{"compound": "amorphous In-Ga-O with In:Ga = 2:1", "system": "O atom (bonded to 2 In and 1 Ga; 3.36 Å from the defect) at an O vacancy with one H 4.1 Å away (charge -1; as H on metal; the missing O was bonded to 1 In and 2 Ga; the metals nearest to the vacant site are In at 1.6 Å, In at 1.6 Å, In at 2.9 Å, In at 3.2 Å and Ga at 3.5 Å)", "method": "HSE06 on r2SCAN geometries", "remark": "such values missed their lab check; a learned potential made the glass; metals trap two of the electrons, and in HSE06 such forms are almost never as stable as charge +1", "C_Q(¹⁷O) [MHz]": 5.61}
{"compound": "amorphous indium gallium zinc oxide with an atomic ratio of In:Ga:Zn = 1:2:1", "system": "O atom (bonded to 1 In and 2 Ga; 2.73 Å from the defect) at interstitial H (charge -1; as a hydroxyl; nearest metals Ga at 2.4 Å, Zn at 2.6 Å, In at 3.0 Å, Ga at 3.1 Å and Ga at 3.5 Å)", "method": "r2SCAN", "remark": "such values missed their lab check; a learned potential made the glass; it may ionize in a larger cell; metals trap two of the electrons, and in HSE06 such forms are almost never as stable as charge +1", "C_Q(¹⁷O) [MHz]": 5.60, "electric field gradient asymmetry parameter": 0.52}
{"compound": "amorphous indium gallium zinc oxide with an atomic ratio of In:Ga:Zn = 5:1:6", "system": "O atom (bonded to 2 In and 1 Zn; 2.61 Å from the defect) at an O vacancy with one H 2.7 Å away (charge -1; as H on metal; the missing O was bonded to 1 In, 1 Ga and 1 Zn; the metals nearest to the vacant site are Ga at 1.6 Å, Zn at 1.7 Å, In at 2.3 Å, Zn at 3.2 Å and Zn at 3.7 Å)", "method": "r2SCAN", "remark": "such values missed their lab check; a learned potential made the glass; it may ionize in a larger cell; metals trap two of the electrons, and in HSE06 such forms are almost never as stable as charge +1", "C_Q(¹⁷O) [MHz]": 1.89, "electric field gradient asymmetry parameter": 0.34}
{"compound": "amorphous Ga-Zn-O with Ga:Zn = 5:1", "system": "O atom (bonded to 3 Ga and 1 Zn; to 2 Ga and 1 Zn without the defect; 2.22 Å from the defect) at an O vacancy holding one H (charge +1; as H on metal; the missing O was bonded to 3 Ga; nearest metals Ga at 1.6 Å, Ga at 1.9 Å, Ga at 2.3 Å, Ga at 3.2 Å and Ga at 3.6 Å)", "method": "HSE06 on r2SCAN geometries", "remark": "such values missed their lab check; a learned potential made the glass; includes a lasting rearrangement of the glass", "C_Q(¹⁷O) [MHz]": 4.22}
{"compound": "amorphous In-Zn-O with In:Zn = 2:1", "system": "O atom (bonded to 3 In; 3.64 Å from the defect) at interstitial H (charge +1; as a hydroxyl; nearest metals Zn at 2.4 Å, In at 2.6 Å, In at 2.8 Å, In at 2.9 Å and In at 3.0 Å)", "method": "LAK on r2SCAN geometries", "remark": "such values missed their lab check; a learned potential made the glass; the structure isn't a minimum in HSE06", "C_Q(¹⁷O) [MHz]": 5.13}
{"compound": "amorphous indium gallium zinc oxide with an atomic ratio of In:Ga:Zn = 3:2:1", "system": "O atom (bonded to 3 In and 1 Zn at 2.11 to 2.15 Å), defect-free, melt-quenched sample 4", "method": "LAK on r2SCAN geometries", "remark": "such values missed their lab check; a learned potential made the glass", "C_Q(¹⁷O) [MHz]": 2.61}
{"compound": "amorphous In-Zn oxide (In:Zn = 1:2)", "system": "O atom (bonded to 1 In and 3 Zn; to 2 In and 2 Zn without the defect; 1.51 Å from the defect) at an O vacancy (charge +2; the missing O was bonded to 1 In and 3 Zn; nearest metals Zn at 1.9 Å, Zn at 2.3 Å, In at 2.3 Å, Zn at 2.6 Å and Zn at 2.9 Å)", "method": "HSE06 on r2SCAN geometries", "remark": "such values missed their lab check; a learned potential made the glass; the sign means little, as η is near 1", "C_Q(¹⁷O) [MHz]": 3.22}
{"compound": "amorphous Ga-Zn oxide (Ga:Zn = 1:5)", "system": "O atom (bonded to 1 Ga and 2 Zn at 1.83 to 2.01 Å), defect-free, quenched sample 5", "method": "LAK on r2SCAN geometries", "remark": "such values missed their lab check; a learned potential made the glass", "C_Q(¹⁷O) [MHz]": 2.61}
{"compound": "amorphous In-Ga-Zn oxide (In:Ga:Zn = 2:3:1)", "system": "O atom (bonded to 2 In, 1 Ga and 1 Zn; 3.14 Å from the defect) at interstitial H (charge +1; as a hydroxyl; nearest metals Ga at 2.3 Å, Ga at 2.5 Å, Ga at 2.5 Å, Ga at 2.9 Å and Zn at 3.0 Å)", "method": "LAK on r2SCAN geometries", "remark": "such values missed their lab check; a learned potential made the glass; includes a lasting rearrangement of the glass", "C_Q(¹⁷O) [MHz]": -2.90}
{"compound": "amorphous indium gallium zinc oxide with an atomic ratio of In:Ga:Zn = 4:2:3", "system": "O atom (bonded to 2 In and 2 Zn; 3.59 Å from the defect) at an O vacancy with one H 2.2 Å away (charge -1; as H on metal; the missing O was bonded to 2 In and 2 Ga; the metals nearest to the vacant site are In at 1.5 Å, Zn at 1.7 Å, In at 2.3 Å, Ga at 2.8 Å and Ga at 3.7 Å)", "method": "HSE06 on r2SCAN geometries", "remark": "such values missed their lab check; a learned potential made the glass; metals trap two of the electrons, and in HSE06 such forms are almost never as stable as charge +1", "C_Q(¹⁷O) [MHz]": -2.27}
{"compound": "low-density a-InGaZnO4 model with ρ = 5.24 g·cm⁻³", "system": "O atom (bonded to 1 In, 1 Ga and 2 Zn; 3.52 Å from the defect) at an O vacancy with one H 2.3 Å away (charge +1; as H on metal; the missing O was bonded to 1 In, 1 Ga and 1 Zn; the metals nearest to the vacant site are In at 2.1 Å, Zn at 2.4 Å, Ga at 3.3 Å, In at 3.5 Å and Zn at 3.7 Å)", "method": "LAK on r2SCAN geometries", "remark": "such values missed their lab check; a learned potential made the glass; includes a lasting rearrangement of the glass", "C_Q(¹⁷O) [MHz]": 2.60}
{"compound": "amorphous In-Zn-O with In:Zn = 5:1", "system": "O atom (bonded to 3 In and 1 Zn at 2.05 to 2.30 Å), defect-free, melt-quenched sample 7", "method": "LAK on r2SCAN geometries", "remark": "such values missed their lab check; a learned potential made the glass", "C_Q(¹⁷O) [MHz]": -3.57}
{"compound": "amorphous Ga-Zn-O with Ga:Zn = 1:1", "system": "O atom (bonded to 2 Ga and 2 Zn at 1.86 to 2.22 Å), defect-free, melt-quenched sample 7", "method": "r2SCAN with semicore states", "remark": "such values missed their lab check; a learned potential made the glass", "C_Q(¹⁷O) [MHz]": -2.98}
{"compound": "amorphous indium gallium zinc oxide with an atomic ratio of In:Ga:Zn = 3:1:1", "system": "O atom (bonded to 2 In and 1 Zn at 1.88 to 2.13 Å), defect-free, melt-quenched sample 8", "method": "r2SCAN with semicore states", "remark": "such values missed their lab check; a learned potential made the glass", "C_Q(¹⁷O) [MHz]": 4.43}
{"compound": "amorphous In-Ga-O with In:Ga = 1:2", "system": "O atom (bonded to 1 In and 2 Ga; 3.78 Å from the defect) at an O vacancy (charge 0; the missing O was bonded to 1 In and 2 Ga; nearest metals Ga at 1.7 Å, In at 1.8 Å, Ga at 2.4 Å, Ga at 3.4 Å and Ga at 3.4 Å)", "method": "r2SCAN", "remark": "such values missed their lab check; a learned potential made the glass; it may ionize in a larger cell", "C_Q(¹⁷O) [MHz]": 4.96, "electric field gradient asymmetry parameter": 0.37}
{"compound": "amorphous Ga-Zn-O with Ga:Zn = 2:1", "system": "O atom (bonded to 2 Ga and 1 Zn at 1.85 to 2.02 Å), defect-free, melt-quenched sample 4", "method": "LAK on r2SCAN geometries", "remark": "such values missed their lab check; a learned potential made the glass", "C_Q(¹⁷O) [MHz]": 4.50}